Relaxed structures from a DFT study of these cases:
- Mg on Ga's site with added H near the interface of Al2O3 on GaN(0001)
- Mg on Ga's site near the interface of Al2O3 on GaN(0001)

They can include metastable forms and reference structures, such as a clean host or a free molecule. Learned potentials proposed many of the starting structures, and made any amorphous part.

A periodic cell (Al52Ga74H4MgN75O79, charge -1), relaxed in r2SCAN:
285
Lattice="11.4785 0 0 -0.4415 11.47 0 -0.3313 -0.3754 23.6772" pbc="T T T"
N 7.863 5.5 0.03
N 0.794 10.089 0.031
N 8.742 2.46 0.107
N 2.528 4.007 0.079
N 10.956 4.787 0.117
N 6.963 8.556 0.143
N 6.541 0.175 0.229
N 0.338 1.692 0.184
N 4.751 6.266 0.164
N 1.685 7.066 0.249
N 3.909 9.368 0.183
N 10.048 7.836 0.286
N 9.155 10.892 0.276
Ga 5.162 1.486 0.677
Ga 2.159 2.195 0.709
Ga 7.358 3.742 0.678
Ga 2.547 10.629 0.746
Ga 10.477 3.012 0.774
Ga 4.314 4.472 0.757
Ga 1.225 5.246 0.805
Ga 9.579 6.006 0.805
Ga 6.559 6.753 0.776
Ga 3.483 7.576 0.82
Ga 5.671 9.83 0.831
Ga 10.967 11.341 0.797
Ga 8.303 0.734 0.854
Ga 0.344 8.36 0.85
Ga 8.686 9.086 0.886
N 5.188 1.447 2.66
N 2.114 2.202 2.671
N 10.502 2.976 2.719
N 7.396 3.731 2.671
N 4.309 4.493 2.713
N 1.228 5.259 2.734
N 9.612 6.012 2.741
N 6.536 6.79 2.729
N 3.446 7.566 2.745
N 2.547 10.627 2.696
N 10.95 11.383 2.728
N 8.289 0.697 2.776
N 0.356 8.334 2.776
N 8.718 9.1 2.796
N 5.649 9.859 2.761
Ga 3.434 0.935 3.349
Ga 5.642 3.219 3.338
Ga 6.509 0.188 3.372
Ga 0.353 1.699 3.365
Ga 8.729 2.488 3.375
Ga 2.548 3.978 3.368
Ga 10.944 4.756 3.392
Ga 7.845 5.501 3.367
Ga 4.766 6.279 3.365
Ga 1.683 7.039 3.413
Ga 10.049 7.804 3.41
Ga 6.959 8.574 3.413
Ga 3.866 9.359 3.377
Ga 0.799 10.127 3.418
Ga 9.183 10.885 3.403
N 6.52 0.183 5.319
N 3.442 0.945 5.303
N 0.341 1.714 5.318
N 8.74 2.47 5.329
N 5.647 3.223 5.295
N 2.549 3.964 5.321
N 10.944 4.754 5.342
N 7.843 5.5 5.314
N 4.781 6.284 5.314
N 1.728 6.982 5.317
N 9.979 7.786 5.315
N 3.863 9.357 5.324
N 0.804 10.193 5.319
N 9.184 10.884 5.347
N 6.948 8.595 5.351
Ga 4.316 4.5 5.924
Ga 6.541 6.794 5.949
Ga 3.428 7.554 5.946
Ga -0.074 -0.081 5.985
Ga 8.294 0.678 5.963
Ga 5.191 1.45 5.951
Ga 2.107 2.192 5.971
Ga 10.51 2.975 5.98
Ga 7.406 3.734 5.955
Ga 1.24 5.266 5.98
Ga 9.607 6.038 5.96
Mg 0.346 8.323 5.976
Ga 8.746 9.08 5.968
Ga 5.624 9.87 5.961
Ga 2.532 10.634 5.968
N 8.293 0.67 7.918
N 5.177 1.451 7.901
N 2.099 2.196 7.938
N 10.518 2.953 7.945
N 7.414 3.737 7.908
N 4.316 4.51 7.873
N 9.607 6.02 7.921
N 6.545 6.812 7.899
N 3.431 7.571 7.905
N 8.763 9.091 7.929
N 5.63 9.883 7.912
N 2.535 10.631 7.928
N -0.074 -0.092 7.952
N 1.221 5.256 7.964
N 0.348 8.312 8.025
Ga 8.739 2.451 8.54
Ga 5.635 3.234 8.505
Ga 2.57 3.978 8.538
Ga 4.769 6.302 8.485
Ga 6.981 8.617 8.511
Ga 3.858 9.361 8.536
Ga 6.512 0.202 8.554
Ga 3.423 0.927 8.582
Ga 0.349 1.667 8.624
Ga 10.908 4.753 8.573
Ga 7.848 5.529 8.555
Ga 1.668 7.065 8.576
Ga 10.081 7.792 8.586
Ga 0.787 10.07 8.614
Ga 9.199 10.876 8.572
N 5.631 3.255 10.436
N 4.783 6.321 10.414
N 6.988 8.667 10.45
N 6.488 0.251 10.507
N 3.402 0.927 10.544
N 8.739 2.453 10.483
N 2.602 3.973 10.507
N 7.814 5.532 10.524
N 3.853 9.377 10.486
N 9.218 10.888 10.527
N 0.346 1.639 10.63
N 10.876 4.745 10.558
N 1.705 7.023 10.582
N 10.06 7.75 10.557
N 0.805 10.031 10.597
Ga 7.392 3.72 11.049
Ga 1.226 5.216 11.002
Ga 10.476 2.931 11.135
Ga 4.376 4.56 11.065
Ga 6.513 6.87 11.065
Ga 3.49 7.587 11.087
Ga 8.774 9.11 11.09
Ga 5.632 9.922 11.054
Ga 8.282 0.668 11.175
Ga 5.147 1.523 11.169
Ga 2.124 2.213 11.201
Ga 0.34 8.239 11.236
Ga 2.539 10.615 11.21
Ga 9.535 6.02 11.272
Ga -0.51 11.274 11.297
H 8.312 0.62 12.71
O 1.101 5.027 12.839
O 6.585 7.382 12.836
O 7.316 3.376 12.879
O 4.765 4.78 12.917
O 3.885 7.511 12.893
O 9.069 8.974 12.929
O 5.346 9.995 12.878
O 4.795 1.939 12.95
O 1.836 2.454 13.048
O 10.394 3.004 13.083
O 9.03 6.133 13.141
O -0.254 10.72 13.103
O 2.563 10.847 13.103
O 0.221 7.864 13.169
Al 5.603 3.316 13.741
Al 8.143 7.676 13.657
Al 0.509 3.589 13.786
Al 5.299 8.379 13.802
Al 8.729 2.905 13.881
Al 4.022 6.069 13.917
Al 0.832 6.383 13.929
Al 4.178 10.889 13.932
Al 10.57 9.209 14.061
Al 1.132 11.152 14.304
Al 2.84 2.412 14.529
O 8.646 1.336 14.754
O -0.295 5.243 14.828
O 2.42 6.206 14.761
Al 9.336 5.739 14.914
O 6.965 8.619 14.856
O 5.524 0.47 15.015
O 4.114 3.606 15
O 4.255 9.418 14.972
O 5.08 6.853 15.066
O 9.645 7.627 15.108
O 0.41 0.799 15.165
O 3.028 0.766 15.239
O 6.64 2.982 15.232
O 8.973 4.017 15.186
O 0.717 9.645 15.239
O 9.442 10.247 15.223
Al 10.14 0.504 15.362
O 1.352 3.159 15.363
Al 7.014 1.178 15.59
O 7.526 5.94 15.661
Al 7.959 9.64 15.943
Al 6.498 7.318 16.126
Al 7.459 4.221 16.293
Al 4.487 0.847 16.501
Al 2.415 6.494 16.509
Al 0.621 1.972 16.63
Al -0.164 5.059 16.628
O 7.246 11.093 16.556
Al 4.345 3.969 16.728
Al 4.067 9.16 16.661
O 10.321 1.43 16.843
O 2.579 8.221 16.846
O 0.746 6.481 16.922
Al 0.978 9.122 16.893
O 9.727 5.828 16.963
Al 9.621 7.614 17.019
O 7.969 8.274 17.086
O 6.141 1.442 17.209
O 3.813 2.377 17.291
O 5.325 8.058 17.349
O 5.922 4.526 17.376
O 3.233 5.223 17.413
O 10.772 8.904 17.438
O -0.031 3.546 17.506
O 3.971 10.756 17.457
O 8.502 3.82 17.775
Al 9.566 2.463 18.023
Al 7.144 0.371 18.077
O 1.495 1.39 18.111
O 1.557 9.866 18.478
Al 9.06 5.364 18.696
O 8.491 1.194 18.756
Al 3.314 2.332 18.985
O 9.697 7.23 19.004
Al 5.069 7.681 19.064
Al 10.264 9.301 19.123
Al 1.525 -0.013 19.209
Al 5.894 4.644 19.207
O 5.901 10.799 19.249
O 2.132 3.682 19.336
O 8.673 10.126 19.342
O -0.636 11.019 19.316
Al 0.309 3.471 19.385
O 10.709 4.964 19.442
Al 2.927 5.325 19.373
O 4.647 6.015 19.419
O 3.744 8.817 19.418
Al 4.085 10.658 19.358
O 10.562 2.198 19.505
O 1.678 6.647 19.465
O 3.392 0.611 19.595
Al 9.856 0.503 19.676
O 4.812 3.276 19.675
O 7.538 5.214 19.705
Al 1.942 8.452 19.652
Al -0.194 6.669 19.813
O 6.498 8.096 19.933
Al 7.108 9.69 19.862
O 0.116 8.504 20.076
O 1.579 -0.274 21.136
O 6.733 2.091 21.338
O 0.539 3.629 21.306
O 3.047 5.134 21.299
O 3.975 10.626 21.319
O 9.316 0.63 21.407
O 3.399 2.29 21.541
O 5.807 4.778 21.524
O 2.04 8.659 21.468
Al 5.242 2.944 21.566
O 8.964 3.859 21.574
O 10.783 6.319 21.552
O 7.237 9.762 21.63
Al 3.162 0.461 21.683
Al 7.605 5.136 21.657
O 8.023 6.926 21.72
O 4.827 7.645 21.734
O 10.021 9.266 21.726
Al 0.475 9.597 21.77
Al 8.347 2.136 21.9
Al 2.234 3.647 21.876
Al 10.609 4.521 21.92
Al 6.631 8.072 21.89
Al 4.477 5.899 21.985
Al 3.665 9.008 22.013
Al 9.631 7.528 22.143
Al 8.76 10.48 22.141
H -0.012 1.299 22.84
H 6.247 -0.23 22.885
H 1.346 6.721 22.906
N 3.094 0.515 23.647
N 5.26 2.869 23.643

A periodic cell (Al52Ga74H4MgN75O79, net moment 1 μB), relaxed in r2SCAN:
285
Lattice="11.4785 0 0 -0.4415 11.47 0 -0.3313 -0.3754 23.6772" pbc="T T T"
N 7.86 5.499 0.033
N 0.793 10.088 0.033
N 8.74 2.46 0.107
N 2.526 4.007 0.077
N 10.953 4.787 0.114
N 6.962 8.556 0.146
N 6.54 0.176 0.229
N 0.337 1.692 0.183
N 4.75 6.266 0.165
N 1.683 7.066 0.249
N 3.908 9.368 0.181
N 10.046 7.835 0.289
N 9.153 10.893 0.277
Ga 5.16 1.486 0.67
Ga 2.158 2.195 0.699
Ga 7.354 3.74 0.67
Ga 4.311 4.471 0.749
Ga 2.546 10.629 0.737
Ga 8.301 0.734 0.848
Ga 10.475 3.012 0.764
Ga 1.222 5.245 0.794
Ga 9.576 6.005 0.797
Ga 6.556 6.753 0.769
Ga 3.482 7.576 0.811
Ga 0.341 8.36 0.843
Ga 5.669 9.83 0.823
Ga 10.965 11.34 0.789
Ga 8.684 9.087 0.879
N 5.188 1.445 2.66
N 2.113 2.201 2.67
N 10.502 2.974 2.717
N 7.395 3.729 2.671
N 4.307 4.492 2.712
N 1.226 5.258 2.731
N 9.611 6.01 2.74
N 6.534 6.789 2.729
N 3.445 7.566 2.744
N 2.548 10.627 2.695
N 10.95 11.382 2.727
N 8.289 0.695 2.775
N 0.355 8.332 2.777
N 8.719 9.098 2.796
N 5.649 9.859 2.76
Ga 3.435 0.936 3.342
Ga 5.641 3.217 3.331
Ga 6.509 0.187 3.366
Ga 0.353 1.698 3.358
Ga 8.728 2.487 3.369
Ga 2.547 3.976 3.359
Ga 10.943 4.753 3.385
Ga 7.843 5.498 3.36
Ga 4.765 6.276 3.357
Ga 1.683 7.035 3.4
Ga 10.047 7.799 3.4
Ga 6.959 8.572 3.406
Ga 3.868 9.359 3.369
Ga 0.801 10.127 3.41
Ga 9.183 10.885 3.397
N 6.52 0.185 5.317
N 3.441 0.949 5.3
N 0.341 1.712 5.316
N 8.739 2.469 5.326
N 5.644 3.225 5.292
N 2.545 3.968 5.317
N 10.94 4.752 5.339
N 7.837 5.5 5.311
N 4.775 6.286 5.31
N 1.73 6.977 5.311
N 9.976 7.782 5.31
N 6.95 8.594 5.347
N 3.864 9.359 5.321
N 0.805 10.195 5.314
N 9.185 10.883 5.345
Ga 4.312 4.502 5.925
Ga -0.079 -0.079 5.989
Ga 8.291 0.68 5.964
Ga 5.189 1.453 5.951
Ga 2.102 2.195 5.974
Ga 10.504 2.973 5.983
Ga 7.402 3.734 5.956
Ga 1.23 5.264 5.986
Ga 9.599 6.036 5.963
Ga 6.537 6.798 5.951
Ga 3.428 7.562 5.95
Mg 0.339 8.328 5.978
Ga 8.744 9.085 5.972
Ga 5.624 9.875 5.962
Ga 2.531 10.642 5.971
N 8.295 0.667 7.916
N 5.177 1.45 7.898
N 2.098 2.197 7.936
N 10.519 2.951 7.943
N 7.415 3.736 7.905
N 4.315 4.51 7.87
N 9.606 6.018 7.919
N 6.544 6.812 7.896
N 3.429 7.572 7.903
N 8.764 9.089 7.926
N 5.631 9.882 7.908
N 2.535 10.631 7.925
N -0.072 -0.094 7.95
N 1.219 5.255 7.962
N 0.349 8.31 8.019
Ga 8.74 2.449 8.546
Ga 5.636 3.232 8.509
Ga 2.572 3.976 8.545
Ga 4.77 6.3 8.491
Ga 6.982 8.614 8.518
Ga 3.861 9.36 8.542
Ga 6.514 0.201 8.559
Ga 3.425 0.926 8.588
Ga 0.352 1.665 8.633
Ga 10.908 4.75 8.581
Ga 7.848 5.526 8.562
Ga 1.669 7.062 8.585
Ga 10.083 7.787 8.595
Ga 0.79 10.066 8.623
Ga 9.201 10.874 8.579
N 5.633 3.254 10.433
N 4.784 6.32 10.413
N 6.989 8.666 10.449
N 6.489 0.25 10.504
N 3.402 0.926 10.543
N 8.741 2.451 10.483
N 2.603 3.973 10.506
N 7.815 5.531 10.524
N 3.854 9.376 10.483
N 9.22 10.885 10.528
N 0.347 1.638 10.629
N 10.877 4.744 10.557
N 1.706 7.023 10.579
N 10.061 7.748 10.557
N 0.806 10.028 10.596
Ga 1.226 5.215 11.009
Ga 10.476 2.93 11.145
Ga 7.393 3.719 11.053
Ga 4.377 4.559 11.072
Ga 6.513 6.87 11.074
Ga 3.49 7.587 11.093
Ga 8.774 9.11 11.098
Ga 5.632 9.923 11.062
Ga 8.282 0.667 11.181
Ga 5.148 1.522 11.173
Ga 2.125 2.213 11.208
Ga 0.34 8.238 11.248
Ga 2.539 10.614 11.216
Ga 9.535 6.019 11.282
Ga -0.509 11.274 11.307
H 8.312 0.611 12.714
O 1.103 5.029 12.841
O 6.589 7.387 12.838
O 4.793 1.942 12.947
O 7.318 3.371 12.877
O 4.773 4.782 12.915
O 3.889 7.512 12.893
O 9.073 8.972 12.93
O 5.342 9.999 12.879
O 1.836 2.455 13.048
O 10.395 3.006 13.083
O 9.033 6.131 13.141
O -0.251 10.72 13.104
O 2.562 10.842 13.1
O 0.224 7.86 13.167
Al 5.604 3.314 13.746
Al 8.146 7.675 13.668
Al 0.509 3.593 13.794
Al 5.301 8.384 13.809
Al 8.728 2.906 13.888
Al 4.029 6.069 13.92
Al 0.837 6.384 13.936
Al 4.174 10.895 13.939
Al 10.572 9.208 14.072
Al 1.135 11.148 14.311
Al 2.843 2.408 14.529
O 8.652 1.333 14.752
O -0.289 5.239 14.829
O 2.427 6.204 14.761
Al 9.341 5.738 14.918
O 6.966 8.623 14.857
O 5.533 0.474 15.013
O 4.118 3.606 14.995
O 4.255 9.422 14.974
O 5.084 6.857 15.066
O 9.647 7.627 15.106
O 0.417 0.793 15.178
O 3.04 0.756 15.228
O 6.648 2.982 15.229
O 8.976 4.018 15.188
O 0.715 9.634 15.236
O 9.444 10.248 15.224
Al 10.144 0.505 15.37
O 1.358 3.155 15.362
Al 7.022 1.178 15.592
O 7.529 5.944 15.658
Al 7.96 9.644 15.947
Al 6.501 7.32 16.13
Al 7.459 4.224 16.292
Al 4.496 0.847 16.5
Al 2.421 6.499 16.508
Al 0.624 1.98 16.636
Al -0.156 5.07 16.632
O 7.251 11.098 16.56
Al 4.342 3.97 16.725
Al 4.071 9.164 16.663
O 10.323 1.446 16.843
O 2.588 8.223 16.848
O 0.746 6.505 16.904
Al 0.977 9.107 16.892
O 9.731 5.829 16.963
Al 9.621 7.615 17.022
O 7.97 8.275 17.088
O 6.144 1.446 17.209
O 3.812 2.376 17.281
O 5.92 4.53 17.37
O 3.228 5.221 17.414
O 5.328 8.06 17.351
O 10.768 8.907 17.438
O -0.011 3.56 17.51
O 3.975 10.759 17.46
O 8.5 3.824 17.776
Al 9.555 2.463 18.029
Al 7.142 0.373 18.08
O 1.505 1.399 18.12
O 1.556 9.862 18.476
Al 9.058 5.366 18.698
O 8.489 1.193 18.761
Al 3.297 2.326 18.97
O 9.696 7.228 19.005
Al 5.069 7.681 19.065
Al 10.266 9.308 19.119
Al 1.528 -0.016 19.208
Al 5.89 4.643 19.198
O 2.132 3.683 19.347
O 5.902 10.799 19.252
O -0.634 11.025 19.311
Al 0.308 3.473 19.385
Al 2.924 5.326 19.373
O 4.645 6.015 19.421
O 3.744 8.817 19.425
O 8.676 10.127 19.353
Al 4.087 10.659 19.359
O 10.56 2.202 19.504
O 10.704 4.964 19.453
O 1.672 6.647 19.46
O 3.392 0.61 19.6
Al 9.858 0.506 19.679
O 4.806 3.275 19.669
O 7.532 5.214 19.705
Al 1.941 8.451 19.651
Al -0.197 6.671 19.817
O 6.498 8.096 19.936
Al 7.108 9.69 19.863
O 0.113 8.508 20.079
O 1.578 -0.276 21.138
O 6.728 2.086 21.342
O 0.535 3.624 21.309
O 3.042 5.139 21.302
O 3.976 10.627 21.323
O 9.319 0.633 21.411
O 3.402 2.29 21.549
O 5.803 4.774 21.528
O 2.038 8.654 21.47
Al 5.236 2.942 21.551
O 8.958 3.859 21.576
Al 7.6 5.134 21.648
O 10.785 6.322 21.558
O 7.236 9.762 21.634
Al 3.163 0.462 21.675
O 8.021 6.923 21.725
O 4.828 7.644 21.739
O 10.022 9.266 21.735
Al 0.473 9.594 21.765
Al 8.344 2.135 21.895
Al 2.232 3.646 21.866
Al 10.605 4.521 21.91
Al 6.63 8.071 21.886
Al 4.476 5.898 21.98
Al 3.665 9.007 22.006
Al 9.629 7.529 22.142
Al 8.76 10.48 22.137
H -0.014 1.299 22.839
H 6.244 -0.229 22.885
H 1.343 6.721 22.906
N 3.093 0.514 23.647
N 5.259 2.868 23.647

A periodic cell (Al52Ga74H4MgN75O79, charge +1), relaxed in r2SCAN:
285
Lattice="11.4785 0 0 -0.4415 11.47 0 -0.3313 -0.3754 23.6772" pbc="T T T"
N 7.858 5.499 0.037
N 0.793 10.089 0.035
N 8.737 2.461 0.107
N 2.525 4.007 0.075
N 10.95 4.788 0.11
N 6.961 8.556 0.148
N 6.538 0.176 0.229
N 0.335 1.692 0.182
N 4.749 6.266 0.165
N 1.681 7.066 0.249
N 3.906 9.368 0.18
N 10.043 7.836 0.292
N 9.151 10.894 0.277
Ga 5.157 1.487 0.664
Ga 2.157 2.196 0.692
Ga 7.351 3.741 0.665
Ga 4.308 4.472 0.743
Ga 2.545 10.629 0.731
Ga 8.299 0.736 0.842
Ga 10.473 3.014 0.757
Ga 1.219 5.245 0.786
Ga 9.574 6.006 0.791
Ga 6.554 6.753 0.765
Ga 3.481 7.578 0.805
Ga 0.339 8.361 0.838
Ga 5.667 9.831 0.817
Ga 10.964 11.341 0.783
Ga 8.682 9.089 0.875
N 5.187 1.444 2.66
N 2.113 2.2 2.668
N 10.502 2.974 2.715
N 7.395 3.728 2.671
N 4.306 4.492 2.711
N 1.226 5.257 2.728
N 9.611 6.009 2.739
N 6.533 6.789 2.729
N 3.445 7.565 2.742
N 2.548 10.626 2.694
N 10.951 11.381 2.725
N 8.289 0.694 2.774
N 0.355 8.331 2.777
N 8.719 9.098 2.796
N 5.649 9.858 2.758
Ga 3.436 0.935 3.338
Ga 5.642 3.215 3.327
Ga 6.51 0.186 3.363
Ga 0.354 1.698 3.355
Ga 8.73 2.485 3.365
Ga 2.548 3.974 3.355
Ga 10.943 4.751 3.381
Ga 7.844 5.496 3.357
Ga 4.766 6.274 3.353
Ga 1.684 7.033 3.397
Ga 10.047 7.797 3.396
Ga 6.959 8.57 3.402
Ga 3.869 9.357 3.365
Ga 0.802 10.126 3.407
Ga 9.184 10.884 3.393
N 6.52 0.184 5.315
N 3.44 0.95 5.298
N 0.341 1.711 5.315
N 8.739 2.469 5.324
N 5.643 3.225 5.29
N 2.544 3.968 5.315
N 10.94 4.751 5.338
N 7.836 5.499 5.309
N 4.774 6.286 5.308
N 1.729 6.976 5.309
N 9.974 7.782 5.307
N 6.951 8.594 5.345
N 3.864 9.359 5.319
N 0.805 10.196 5.312
N 9.186 10.882 5.343
Ga 4.31 4.502 5.924
Ga -0.081 -0.077 5.99
Ga 8.291 0.681 5.963
Ga 5.188 1.454 5.95
Ga 2.1 2.196 5.974
Ga 10.503 2.973 5.983
Ga 7.401 3.734 5.955
Ga 1.228 5.264 5.987
Ga 9.596 6.037 5.963
Ga 6.535 6.798 5.95
Ga 3.426 7.563 5.95
Mg 0.337 8.331 5.977
Ga 8.743 9.087 5.972
Ga 5.624 9.877 5.961
Ga 2.53 10.644 5.97
N -0.069 -0.096 7.949
N 8.298 0.664 7.914
N 5.179 1.448 7.895
N 2.1 2.195 7.935
N 10.521 2.949 7.942
N 7.417 3.733 7.902
N 4.316 4.508 7.868
N 9.607 6.016 7.918
N 6.546 6.81 7.893
N 3.43 7.57 7.901
N 8.767 9.087 7.924
N 5.633 9.88 7.906
N 2.537 10.63 7.924
N 1.22 5.254 7.961
N 0.35 8.308 8.017
Ga 8.743 2.445 8.549
Ga 5.64 3.23 8.509
Ga 2.575 3.974 8.55
Ga 4.773 6.296 8.494
Ga 6.985 8.61 8.521
Ga 3.864 9.357 8.545
Ga 6.518 0.198 8.56
Ga 3.428 0.924 8.592
Ga 0.355 1.662 8.64
Ga 10.91 4.746 8.586
Ga 7.85 5.522 8.566
Ga 1.672 7.059 8.591
Ga 10.086 7.783 8.6
Ga 0.794 10.063 8.628
Ga 9.204 10.871 8.583
N 5.636 3.253 10.429
N 4.787 6.318 10.412
N 6.991 8.665 10.448
N 6.493 0.248 10.501
N 3.404 0.925 10.541
N 8.744 2.447 10.482
N 2.606 3.971 10.507
N 7.817 5.529 10.522
N 3.856 9.374 10.481
N 9.225 10.882 10.527
N 0.351 1.636 10.63
N 10.878 4.742 10.556
N 1.708 7.021 10.577
N 10.064 7.745 10.557
N 0.809 10.024 10.597
Ga 1.227 5.214 11.016
Ga 7.395 3.718 11.057
Ga 4.379 4.557 11.078
Ga 6.514 6.868 11.081
Ga 3.492 7.587 11.099
Ga 8.774 9.109 11.107
Ga 5.634 9.923 11.068
Ga 8.283 0.667 11.185
Ga 5.15 1.522 11.174
Ga 2.127 2.212 11.219
Ga 10.477 2.929 11.154
Ga 2.54 10.614 11.224
Ga 9.535 6.019 11.293
Ga 0.34 8.236 11.26
Ga -0.507 11.274 11.316
H 8.318 0.594 12.717
O 1.102 5.031 12.842
O 6.594 7.39 12.838
O 4.797 1.942 12.94
O 7.321 3.367 12.874
O 4.78 4.783 12.912
O 3.894 7.509 12.892
O 9.077 8.969 12.93
O 5.341 10 12.879
O 1.835 2.458 13.05
O 10.394 3.006 13.083
O 9.035 6.129 13.141
O -0.247 10.72 13.105
O 2.563 10.84 13.099
O 0.227 7.858 13.166
Al 5.605 3.312 13.748
Al 8.15 7.675 13.677
Al 0.505 3.599 13.801
Al 5.305 8.385 13.815
Al 8.726 2.906 13.894
Al 4.034 6.067 13.923
Al 0.841 6.384 13.944
Al 4.173 10.897 13.943
Al 10.575 9.207 14.083
Al 1.137 11.148 14.32
Al 2.837 2.409 14.538
O 8.653 1.33 14.747
O -0.286 5.234 14.829
O 2.433 6.202 14.76
Al 9.343 5.737 14.923
O 6.968 8.626 14.858
O 5.534 0.479 15.011
O 4.119 3.607 14.991
O 4.257 9.424 14.975
O 5.089 6.859 15.065
O 9.649 7.627 15.104
O 0.419 0.791 15.185
O 3.042 0.751 15.222
O 6.654 2.983 15.224
O 8.979 4.018 15.191
O 0.713 9.629 15.235
O 9.444 10.25 15.225
Al 10.145 0.507 15.375
O 1.357 3.154 15.365
Al 7.024 1.178 15.593
O 7.534 5.948 15.654
Al 7.96 9.647 15.95
Al 6.504 7.322 16.133
Al 7.459 4.227 16.291
Al 4.499 0.848 16.5
Al 2.426 6.504 16.507
Al 0.621 1.986 16.643
Al -0.15 5.077 16.635
O 7.252 11.101 16.562
Al 4.339 3.972 16.722
Al 4.074 9.168 16.665
O 10.321 1.458 16.843
O 2.593 8.226 16.849
O 0.745 6.522 16.885
Al 0.976 9.097 16.892
O 9.735 5.83 16.964
Al 9.62 7.615 17.025
O 7.97 8.277 17.088
O 6.144 1.451 17.207
O 3.807 2.377 17.273
O 5.917 4.534 17.363
O 3.222 5.22 17.414
O 5.329 8.062 17.353
O 10.765 8.909 17.437
O -0.001 3.571 17.515
O 3.976 10.762 17.462
O 8.497 3.829 17.777
Al 9.546 2.464 18.033
Al 7.138 0.376 18.082
O 1.509 1.406 18.126
O 1.554 9.861 18.475
Al 9.056 5.367 18.7
O 8.484 1.194 18.766
Al 3.284 2.323 18.959
O 9.694 7.226 19.006
Al 5.068 7.682 19.065
Al 10.267 9.313 19.117
Al 1.528 -0.017 19.207
Al 5.886 4.643 19.189
O 5.901 10.8 19.253
O -0.634 11.03 19.308
Al 0.305 3.473 19.387
O 2.131 3.684 19.357
Al 2.921 5.328 19.372
O 4.642 6.016 19.424
O 3.744 8.818 19.432
O 8.678 10.129 19.362
Al 4.087 10.66 19.36
O 10.556 2.204 19.504
O 10.697 4.962 19.468
O 1.666 6.648 19.455
O 3.39 0.61 19.603
Al 1.939 8.452 19.65
Al 9.857 0.508 19.68
O 4.802 3.275 19.663
O 7.526 5.215 19.704
Al -0.2 6.674 19.82
O 6.497 8.097 19.938
Al 7.107 9.692 19.864
O 0.109 8.512 20.082
O 1.576 -0.277 21.139
O 6.721 2.081 21.347
O 0.531 3.618 21.313
O 3.036 5.144 21.304
O 3.977 10.629 21.326
O 9.319 0.636 21.414
Al 5.231 2.942 21.537
O 5.8 4.77 21.533
O 2.035 8.651 21.472
O 3.404 2.291 21.555
O 8.952 3.859 21.577
Al 7.595 5.134 21.638
O 10.786 6.326 21.563
O 7.232 9.762 21.637
Al 3.163 0.463 21.667
O 8.019 6.922 21.728
O 4.828 7.643 21.744
O 10.021 9.267 21.743
Al 0.471 9.593 21.759
Al 8.34 2.135 21.89
Al 2.231 3.646 21.856
Al 10.601 4.523 21.897
Al 6.628 8.07 21.881
Al 4.474 5.898 21.974
Al 3.663 9.007 21.998
Al 9.627 7.53 22.14
Al 8.758 10.481 22.133
H -0.016 1.3 22.837
H 6.242 -0.228 22.884
H 1.341 6.723 22.906
N 3.091 0.515 23.648
N 5.258 2.868 23.652
